First-principles data

hydrogen–vacancy complex (one H in V_O) in amorphous InGaZnO4 quenched at a rate of 3 K ps⁻¹, EF = EC, with ½O2 and ½H2 as reference states | HSE06 (relaxed in HSE06) (remark: a learned potential made the glass; not checked against measurements; some of its traps are shallow in r2SCAN, and may ionise in a larger cell) | root-mean-square deviation of the formation energy from its site average, charge -1 0.48 eV